Calculated properties

At the r²SCAN molecular dynamics level, one impact of a neutral 5 eV H atom on H-terminated Si(100)-(2×1) (one H per dimer atom) (normal incidence at 0 K, aimed 0.1 Å off the highest Si, the path missing an H 1.4 Å above the top by 0.58 Å and a top-level Si by 0.10 Å, z measured downward from the host's highest atom, negative above it) (remark: the total energy wasn't well conserved; one trajectory, not a mean) shows a projectile kinetic energy at 11.9 fs of 1.35 eV, a projectile kinetic energy at 14.9 fs of 2.74 eV, a projectile kinetic energy at 22 fs of 1.51 eV, a projectile kinetic energy at 29.4 fs of 1.56 eV, a projectile kinetic energy at 36.9 fs of 1.55 eV and a projectile kinetic energy at 44.8 fs of 1.53 eV. At the r²SCAN+rVV10 level, the band of the Si-H stretch of SiH bonded to three Ru (one mode per cell) at the reacting site after the step SiH3(NiPr2) → SiH3* + NiPr2* on bare Ru(0001) surface (slab model with a cell area of 1.0 nm²) (remark: such values missed their lab check in r2SCAN+rVV10; the product may have lower forms) shows a harmonic frequency ω of 2178 cm^-1, an anharmonic frequency (Morse estimate) of 2096 cm^-1 and a harmonic wavenumber after deuteration (H → D) of 1568 cm^-1.